DFT-r2SCAN run on rhombohedral BaZrB2O6 (R-3, #148), small electron polaron finished: trapping energy = 0.72 eV, level below conduction band = 2.09 eV, distortion energy = 1.37 eV
r2SCAN+rVV10 run on 2H-InAs, small electron polaron (remark: no self-trapped carrier was found) finished: trapping energy = 0.00 eV
DFT-r2SCAN run on Ti3Sn7O20 (Cmmm), self-trapped electron finished: trapping energy = 0.29 eV, level below conduction band = 0.94 eV, distortion energy = 0.65 eV, hopping barrier = 0.14 eV
r2SCAN+rVV10 run on tetragonal ordered Hg0.5Zn0.5Se (I-42d, #122), hole trapped by its own lattice distortion (remark: no self-trapped carrier was found) finished: trapping energy = 0.00 eV
r2SCAN+rVV10 run on rhombohedral LaSrSbTe (R3m, #160), small electron polaron (remark: no self-trapped carrier was found) finished: trapping energy = 0.00 eV
DFT-r2SCAN run on monoclinic ZnMg5O6 (C2/m, #12), small electron polaron (remark: no self-trapped carrier was found) finished: trapping energy = 0.00 eV
DFT-r2SCAN run on pyrochlore Sn2Lu2O7, hole trapped by its own lattice distortion finished: trapping energy = 0.39 eV
r2SCAN+rVV10 run on monoclinic TlLiHPO3 (C2, #5), hole trapped by its own lattice distortion finished: trapping energy = 0.78 eV, level above valence band = 2.13 eV, distortion energy = 1.35 eV, hopping barrier = 0.33 eV
DFT-r2SCAN run on rutile MgF2 (P42/mnm), self-trapped electron (remark: no self-trapped carrier was found) finished: trapping energy = 0.00 eV
DFT-r2SCAN run on CaMgGe2O6 (C2/c), self-trapped hole finished: trapping energy = 0.79 eV, level above valence band = 2.06 eV, distortion energy = 1.27 eV, hopping barrier = 0.18 eV
DFT-r2SCAN run on hexagonal Ti3Mg2O8 (P6_3mc, #186), small electron polaron finished: trapping energy = 0.52 eV, level below conduction band = 1.37 eV, distortion energy = 0.85 eV
DFT-r2SCAN run on rhombohedral AgNO3 (R3c, #161), small electron polaron finished: trapping energy = 0.35 eV, level below conduction band = 1.66 eV, distortion energy = 1.31 eV
DFT-r2SCAN run on monoclinic Bi2Sr2O5 (P2_1/m, #11), hole trapped by its own lattice distortion finished: trapping energy = 0.11 eV, level above valence band = 1.19 eV, distortion energy = 1.08 eV
DFT-r2SCAN run on orthorhombic NdPS (Pnma, #62), hole trapped by its own lattice distortion (remark: no self-trapped carrier was found) finished: trapping energy = 0.00 eV
DFT-r2SCAN run on SrLaMgTaO6 (Pc), self-trapped electron finished: trapping energy = 0.68 eV, level below conduction band = 1.79 eV, distortion energy = 1.11 eV, hopping barrier = 0.30 eV
DFT-r2SCAN run on monoclinic Lu2O4 (C2/m, #12), hole trapped by its own lattice distortion finished: trapping energy = 0.62 eV, level above valence band = 1.74 eV, distortion energy = 1.12 eV, hopping barrier = 0.23 eV
DFT-r2SCAN run on cubic RhNbGe (F-43m, #216), small electron polaron (remark: no self-trapped carrier was found) finished: trapping energy = 0.00 eV
DFT-r2SCAN run on triclinic WO3 (P-1), self-trapped electron (remark: no self-trapped carrier was found) finished: trapping energy = 0.00 eV
DFT-r2SCAN run on NASICON-type NaHf2As3O12, small electron polaron finished: trapping energy = 1.29 eV, level below conduction band = 3.87 eV, distortion energy = 2.58 eV
DFT-r2SCAN run on orthorhombic Ca2GeO4 (Pnma, #62), small electron polaron finished: trapping energy = 0.07 eV, level below conduction band = 2.09 eV, distortion energy = 2.02 eV
DFT-r2SCAN run on half-Heusler ScPdSb (F-43m), self-trapped hole (remark: no self-trapped carrier was found) finished: trapping energy = 0.00 eV
DFT-r2SCAN run on tetragonal HgCuAgSiS4 (I-4, #82), hole trapped by its own lattice distortion (remark: no self-trapped carrier was found) finished: trapping energy = 0.00 eV
DFT-r2SCAN run on orthorhombic Li3BS3 (Pnma, #62), hole trapped by its own lattice distortion finished: trapping energy = 0.45 eV, level above valence band = 1.57 eV, distortion energy = 1.12 eV
r2SCAN+rVV10 run on monoclinic Cd2AsCl2 (P2_1/c, #14), hole trapped by its own lattice distortion (remark: no self-trapped carrier was found) finished: trapping energy = 0.00 eV